With PBEsol, we obtain for Ar migration by the interstitial mechanism in wurtzite GaN (P63mc) (path: the lowest for long-range travel within one plane, charge 0) (remark: not checked against measurements) a minimum eigenvalue of ΔPij = Pij(saddle) − ⟨Pij(ground state)⟩, averaged over orientations, P being the elastic dipole tensor (positive for expansion) of -11.7 eV, an intermediate principal component of the activation elastic dipole, saddle point minus orientation-averaged ground state (positive if it expands the crystal) of 7.5 eV and a maximum eigenvalue of the elastic dipole difference P_saddle − ⟨Pgs⟩, with ⟨ ⟩ the average over orientations (positive = expansive) of 9.0 eV. With HSE06, we obtain for vacancy-mediated silicon diffusion on the hafnium sublattice in monoclinic HfO2 (P21/c) (path: the lowest for long-range travel along one line, charge -4) (remark: a rival form or path lies close; not checked against measurements) a minimum eigenvalue of ΔPij = Pij(saddle) − ⟨Pij(ground state)⟩, averaged over orientations, P being the elastic dipole tensor (positive for expansion) of -30.4 eV, an intermediate principal component of the activation elastic dipole, saddle point minus orientation-averaged ground state (positive if it expands the crystal) of -16.1 eV and a maximum eigenvalue of the elastic dipole difference P_saddle − ⟨Pgs⟩, with ⟨ ⟩ the average over orientations (positive = expansive) of 1.7 eV. With r2SCAN, we obtain for Sn migration by the vacancy mechanism in wurtzite AlN (P63mc) (path: the lowest for long-range travel within one plane, on Al's site, paired with a vacancy of Al, charge -2) (remark: a rival form or path lies close; not checked against measurements) a minimum eigenvalue of ΔPij = Pij(saddle) − ⟨Pij(ground state)⟩, averaged over orientations, P being the elastic dipole tensor (positive for expansion) of -10.3 eV, an intermediate principal component of the activation elastic dipole, saddle point minus orientation-averaged ground state (positive if it expands the crystal) of 2.1 eV and a maximum eigenvalue of the elastic dipole difference P_saddle − ⟨Pgs⟩, with ⟨ ⟩ the average over orientations (positive = expansive) of 9.4 eV. With r2SCAN, we obtain for F migration by the vacancy mechanism in alpha-quartz GeO2 (P3121) (path: the lowest for long-range travel, on O's site, paired with a vacancy of O, charge +1) (remark: a rival form or path lies close; not checked against measurements) a minimum eigenvalue of ΔPij = Pij(saddle) − ⟨Pij(ground state)⟩, averaged over orientations, P being the elastic dipole tensor (positive for expansion) of -6.4 eV, an intermediate principal component of the activation elastic dipole, saddle point minus orientation-averaged ground state (positive if it expands the crystal) of -1.0 eV and a maximum eigenvalue of the elastic dipole difference P_saddle − ⟨Pgs⟩, with ⟨ ⟩ the average over orientations (positive = expansive) of 0.6 eV. Calculations on vacancy-mediated silicon diffusion on the zirconium sublattice in monoclinic ZrO2 (P21/c) (path: the lowest for long-range travel within one plane, charge -4) with HSE06 (remark: a rival form or path lies close; not checked against measurements) yield a minimum eigenvalue of ΔPij = Pij(saddle) − ⟨Pij(ground state)⟩, averaged over orientations, P being the elastic dipole tensor (positive for expansion) of -28.5 eV, an intermediate principal component of the activation elastic dipole, saddle point minus orientation-averaged ground state (positive if it expands the crystal) of -15.7 eV and a maximum eigenvalue of the elastic dipole difference P_saddle − ⟨Pgs⟩, with ⟨ ⟩ the average over orientations (positive = expansive) of 0.9 eV. Calculations on Mn_i diffusion in Ge (path: the lowest for long-range travel, charge +2) with r2SCAN (remark: this method missed its lab check) yield a minimum eigenvalue of ΔPij = Pij(saddle) − ⟨Pij(ground state)⟩, averaged over orientations, P being the elastic dipole tensor (positive for expansion) of 1.6 eV, an intermediate principal component of the activation elastic dipole, saddle point minus orientation-averaged ground state (positive if it expands the crystal) of 2.5 eV and a maximum eigenvalue of the elastic dipole difference P_saddle − ⟨Pgs⟩, with ⟨ ⟩ the average over orientations (positive = expansive) of 2.5 eV. With PBEsol, we obtain for vacancy-mediated germanium diffusion on the ruthenium sublattice in Ru (path: the lowest for long-range travel) (remark: a rival form or path lies close; this method missed its lab check) a minimum eigenvalue of ΔPij = Pij(saddle) − ⟨Pij(ground state)⟩, averaged over orientations, P being the elastic dipole tensor (positive for expansion) of -1.8 eV, an intermediate principal component of the activation elastic dipole, saddle point minus orientation-averaged ground state (positive if it expands the crystal) of 2.6 eV and a maximum eigenvalue of the elastic dipole difference P_saddle − ⟨Pgs⟩, with ⟨ ⟩ the average over orientations (positive = expansive) of 12.3 eV. With r2SCAN, we obtain for Pd_i diffusion in α-Al2O3 (R-3c) (path: the lowest for long-range travel within one plane, charge 0) (remark: not checked against measurements) a minimum eigenvalue of ΔPij = Pij(saddle) − ⟨Pij(ground state)⟩, averaged over orientations, P being the elastic dipole tensor (positive for expansion) of -1.1 eV, an intermediate principal component of the activation elastic dipole, saddle point minus orientation-averaged ground state (positive if it expands the crystal) of 6.3 eV and a maximum eigenvalue of the elastic dipole difference P_saddle − ⟨Pgs⟩, with ⟨ ⟩ the average over orientations (positive = expansive) of 15.7 eV.